Computed values

Compound	Symmetry	Functional	Remark	Highest zone-center phonon frequency [cm-1]
CdCo$_2$Ge	Fm$\bar{3}$m, No. 225	PET-OMat-S (machine-learned potential)	without LO-TO splitting	216